Simulation summary

We ran r2SCAN+D3(BJ) on the point defect Teᵢ⁰ in Mo₃S₃Se₂Te [#156] (supercell size: 36 atoms) (remark: doubtful) and found that its net magnetic moment of the simulation cell (spin only) is 0.125 μ_B and its max. atomic spin moment ms is 0.040 μ_B. We ran r2SCAN-L on the Ni₃ZnAl₂(110) surface [#123] (film thickness 8.1 Å) and found that its DOS within ~0.2 eV of EF is 0.478 states/eV per atom.